At the transition-state theory on r2SCAN+rVV10 level, the reaction F* + MoCl5 → Cl* + MoFCl4 on amorphous SiO2 with a surface F density of 4.1 nm⁻² (1.45 nm² cell, gas at 10 Pa) (remark: this method missed its lab check on sticking probabilities; one patch of a glass that a learned potential made; the slab has a lower form) shows a log10 of the net rate per site in s⁻¹ at 150 °C, for this reaction in the absence of competing ones of -7.7, a log10 of the net rate per site in s⁻¹ at 250 °C, for this reaction in the absence of competing ones of -6.5, a log10 of the net rate per site in s⁻¹ at 350 °C, for this reaction in the absence of competing ones of -5.7 and a log10 of the net rate per site in s⁻¹ at 450 °C, for this reaction in the absence of competing ones of -5.0.

At the transition-state theory on HSE06-D3(BJ)//r2SCAN+rVV10 level, the reaction O-[C4H12NSi]* + HfCl4 → O-HfCl3* + [C4H12NSi]Cl at a full inhibitor layer of bis(dimethylamino)dimethylsilane (bound by SiMe2(NMe2)2 + H* → SiC4H12N* + C2H7N; 2.0 per nm²) on β-Si3N4(0001) with 6.0 OH and 6.0 NH per nm² (1.50 nm² cell, gas at 10 Pa) (remark: not checked against measurements; the slab has a lower form; with estimated vibrations) shows a log10 of the net rate per site in s⁻¹ at 150 °C, for this reaction in the absence of competing ones of -18.4, a log10 of the net rate per site in s⁻¹ at 250 °C, for this reaction in the absence of competing ones of -15.1 and a log10 of the net rate per site in s⁻¹ at 350 °C, for this reaction in the absence of competing ones of -12.8.

At the transition-state theory on optB88-vdW//r2SCAN+rVV10 level, the reaction [C5H14NSi]* + AlCl3 → Cl* + [C5H14NSi]AlCl2* at a full inhibitor layer of (dimethylamino)trimethylsilane (bound by SiMe3(NMe2) → SiC5H14N* + ½ H2; 1.9 per nm²) on bare Ru(0001) (1.57 nm² cell, gas at 10 Pa) (remark: not checked against measurements; from a constrained structure, not a true saddle; other bonds change too; with estimated vibrations) shows a log10 of the net rate per site in s⁻¹ at 150 °C, for this reaction in the absence of competing ones of -10.6, a log10 of the net rate per site in s⁻¹ at 250 °C, for this reaction in the absence of competing ones of -6.1 and a log10 of the net rate per site in s⁻¹ at 350 °C, for this reaction in the absence of competing ones of -4.1.